According to PBE0-D3(BJ) on r²SCAN+rVV10 geometries, the reaction Si-N + H2S → Si-SH + H-N of one molecule with one Si-N bond in amorphous silicon nitride with 20 at.% incorporated H (SiN:H, simulated as Si44N62H26) (attack at the Si of one SiN4 unit, 1.75 Å bond taken as typical, leaving N shared by 3 Si at 112° and 124° to this bond) (remark: the glass is a bond-switching model) has a computed gap of the cell at Γ (before the molecule comes) of 5.71 eV and a computed gap of the cell at Γ (with the molecule beside it, before it reacts) of 5.70 eV.
According to transition-state theory on rev-vdW-DF2//r²SCAN+rVV10, the reaction RuO4 → RuO3* + O* at a full inhibitor layer of butanethiol (bound by BuSH → C4H9S* + ½ H2; 6.1 per nm²) on clean Cu(111) surface (1.48 nm² periodic slab, gas held at 10 Pa) (remark: not checked against measurements; from a constrained structure, not a true saddle; includes a rearrangement of the surface; the adsorbed precursor is ionized, so this holds only at about one per cell; the inhibitors move aside, over an unknown barrier; the top may be a constrained point on the way into the layer; with estimated vibrations) has a log10 of the net rate per site in s⁻¹, ignoring competing reactions (150 °C) of -8.9, a log10 of the net rate per site in s⁻¹, ignoring competing reactions (250 °C) of -7.0 and a log10 of the net rate per site in s⁻¹, ignoring competing reactions (350 °C) of -5.7.
At the ωB97X-D3(BJ) level, gaseous RhOI (name: iodooxorhodium) shows a harmonic wavenumber (mode 1 of 3 in ascending order) of 108 cm-1, a harmonic wavenumber (mode 2 of 3 in ascending order) of 245 cm-1 and a harmonic wavenumber (mode 3 of 3 in ascending order) of 1006 cm-1.
At the r2SCAN level, an In atom (bonded to 4 O; 3.06 Å from the defect) at an O vacancy holding one H (charge +1; as H on metal; the missing O was bonded to 3 In and 1 Ga; nearest metals In at 2.1 Å, Ga at 2.2 Å, In at 2.3 Å, In at 2.7 Å and Zn at 3.0 Å) in amorphous 4:1:1 indium-gallium-zinc oxide (remark: such values missed their lab check, which had only other elements; a learned potential made the glass) shows a quadrupole coupling C_Q of ¹¹⁵In of 91 MHz and a field-gradient asymmetry η of 0.49.
According to ωB97X-D3(BJ), gaseous IrOI2⁺ (singlet, cation of: diiodooxoiridium) (remark: a ground state's spin is unsure) has a zero-point energy of 0.122 eV.
At the rev-vdW-DF2 level, the elementary step MoO2F* + * → MoOF* + O* on Mo(110) shows a Mo-O distance in the transition state (breaking bond) of 2.97 Å, a magnitude of the transition state's imaginary frequency (rigid slab) of 163 cm-1, a net Bader charge on the adsorbate in the transition state of -1.93 e and a zero-point correction to the forward barrier of -0.01 eV.
At the HSE06 on r²SCAN geometries level, an In atom (neighbours O at 2.05, 2.14, 2.15 and 2.44 Å; H at 1.81 Å; nearest metal Zn at 3.11 Å; 1.81 Å from the defect) at an O vacancy holding one H (charge 0; as H on metal; the missing O was bonded to 2 In and 1 Zn; nearest metals In at 1.9 Å, In at 2.2 Å, Zn at 2.4 Å, Ga at 3.4 Å and Ga at 3.6 Å) in InGaZnO4 in the amorphous phase (remark: a learned potential made the glass; it may ionize in a larger cell; this form is never the stable one in HSE06) shows a net s spin on the atom (in its PAW sphere) of 0.051 electrons, a net p spin on the atom (in its PAW sphere) of 0.036 electrons and a net d spin on the atom (in its PAW sphere) of 0.003 electrons.
According to r²SCAN+rVV10, the etch step (*N)2(*NCl)GaCl → the surface without it + GaCl(g) (GaCl leaving; once the site has reacted with 1 Cl2) on clean (10-10) facet of GaN (0.99 nm² surface cell) has a zero-point correction to the reaction energy (to the separated products) of -0.11 eV.
At the HSE06 (partly with r²SCAN force constants) + T-matrix and Boltzmann transport level, F_C in diamond (carbon) (1×10²⁰ cm⁻³ of defects in the +1 charge state, neglecting phonon-carrier scattering) (remark: the same calculation in r2SCAN missed its lab check on dopants that give free carriers; from a small supercell, whose images affect the defect strongly) shows a lattice thermal conductivity at 200 K of 1250 W/(m K), a lattice thermal conductivity at 400 K of 552 W/(m K) and a lattice thermal conductivity at 600 K of 468 W/(m K).
At the r2SCAN level, Sb at a Si site of the [001] Σ5 (210) symmetric tilt grain boundary in C1 (CaF2-type) NiSi2 (on a Si site at a distance of 1.0 Å from the grain boundary plane, 1 solute atom per 1.30 nm² of boundary) (remark: not checked against measurements) shows a segregation energy from a substitutional site in bulk NiSi2 (negative if bound) of -1.16 eV.
At the rev-vdW-DF2 level, MoCl adsorbed on Si-terminated Mo5Si3(110) shows a shortest bond from adsorbate Mo to surface Si of 2.39 Å, a shortest bond from adsorbate Mo to surface Mo of 3.02 Å and a Mo-Cl bond length within the adsorbate of 2.26 Å.
At the r²SCAN-D4//ωB97X-D3(BJ) level, dissociative electron ionisation of an isolated CHClBrI molecule giving neutral CHClBr, I⁺ and 2 outgoing electrons shows a thermochemical threshold energy at 0 K of 12.10 eV.
According to transition-state theory on PBE0-D3(BJ), the gas-phase reaction Zr(nBu)(NMe2)3 → ZrH(NMe2)3 + C4H8 (C4H8: 1-butene) (remark: not checked against measurements) has a log10 of the high-pressure rate constant in s⁻¹ (200 °C) of -1.6, a log10 of the high-pressure rate constant in s⁻¹ (300 °C) of 1.0 and a log10 of the high-pressure rate constant in s⁻¹ (400 °C) of 2.7.
At the HISS level, an O vacancy near the interface of amorphous HfO2 on amorphous InGaZn4O7 (1.8 Å into the amorphous HfO2 from interface 2, at a site bonded to 3 Hf, Fermi level at the VBM of amorphous InGaZn4O7, against O2 molecules) (remark: one site in one model; the defect moves or rebonds away from this site; a lower structure may be missing; not checked against measurements) shows a formation energy (charge +2) of -3.60 eV.
According to r²SCAN-D4//ωB97X-D3(BJ), the gas-phase dissociation VMe4 → VMe3 + CH3 (remark: not checked against measurements) has a bond dissociation energy at 0 K of 2.34 eV.
At the r²SCAN ΔSCF on r²SCAN+rVV10 geometries level, an F atom (in F5Mo; bonded to Mo, and to Hf of the surface; one of 3 alike) of the adsorbed product of the step O-H* + MoF6 → O-MoF5* + HF on monoclinic HfO2(-111) hydroxylated to 2.3 bridged and 2.3 terminal OH groups/nm² (surface concentration Γ = 0.76 nm⁻²) (remark: its lab check passed, but had no case like this; the product may have lower forms) shows a core-level F 1s binding energy (from the vacuum level of the adsorbate-free surface, calibrated to one measured line) of 689.95 eV.